Calculated properties

AlCo2Si2 (#164) was studied in HSE12s, where its average DOS within approximately ±0.2 eV of the Fermi level equals 0.217 states/eV per atom. Ta3Au2 (I4/mmm) was studied in r2SCAN+SOC, where its average DOS within approximately ±0.2 eV of the Fermi level equals 0.607 states/eV per atom. Ru2HfSb2 (#139) was studied in DFT-PBEsol, where its average DOS within approximately ±0.2 eV of the Fermi level equals 0.472 states/eV per atom. Within DFT-r2SCAN, AgLaTe (#129) (uniaxial strain ∥ [100]: -1.5%) is found to have an average DOS within approximately ±0.2 eV of the Fermi level of 0.231 states/eV per atom, a strain energy per atom of 0.954 meV atom⁻¹ and an applied uniaxial stress (σ > 0 for tension) of -0.652 GPa. Within DFT-PBEsol, FeMoV2 (#216) is found to have an average DOS within approximately ±0.2 eV of the Fermi level of 0.937 states/eV per atom, an average band velocity magnitude at EF of 2.333 10⁵ m/s, a spin polarisation in the vicinity of the Fermi level of 15.55 %, an isotropic shear modulus μ (Hill approximation) of 97.25 GPa, a VRH Young's modulus of 256.6 GPa and a single-crystal elastic constant C11 of 423.8 GPa. Within optB86b-vdW, Au2Pd3V (#65) (remark: not the ground state) is found to have an average DOS within approximately ±0.2 eV of the Fermi level of 0.954 states/eV per atom, a spin polarisation in the vicinity of the Fermi level of 49.71 % and a largest local magnetic moment (spin contribution) of 1.491 Bohr magnetons. WRu4Al3 (Pmmm) was studied in DFT (LDA), where its average DOS within approximately ±0.2 eV of the Fermi level equals 0.467 states/eV per atom. Within rev-vdW-DF2, W6IrNi (Pm-3) is found to have an average DOS within approximately ±0.2 eV of the Fermi level of 1.195 states/eV per atom.